Simulation summary

r²SCAN predicts that Ni<sub>9</sub>Pd<sub>2</sub>B<sub>10</sub> (Pm-3m, No. 221) has a bulk modulus of 231 GPa.
r²SCAN predicts that Ba<sub>2</sub>CuRuO<sub>6</sub> (P4/mmm, No. 123) has a volume of 13.1 Å³/atom.
r²SCAN+U gives Mg<sub>5</sub>Co<sub>2</sub>O<sub>8</sub> (Immm, No. 71) (nonmagnetic calculation) a formation energy of -2.40 eV/atom.
r²SCAN+rVV10 gives MoTe<sub>2</sub>O<sub>7</sub> (Pmn2<sub>1</sub>, No. 31) a shear modulus of 18 GPa and a Young's modulus of 45 GPa.
r²SCAN+D4 gives stibioclaudetite (SbAsO<sub>3</sub>) a net magnetic moment of 0.00 μB/atom.
r²SCAN+rVV10 gives Ca<sub>6</sub>Zn<sub>2</sub>As<sub>2</sub>Se<sub>5</sub> (R-3m, No. 166) a volume of 24.0 Å³/atom.
r²SCAN gives the (010) surface of Rb3AlO3 (C2/m) a surface energy of 0.47 J/m2.
r²SCAN+rVV10 gives the (21-30) surface of Ba2RuGe3 (P-62m) a surface energy of 0.81 J/m2.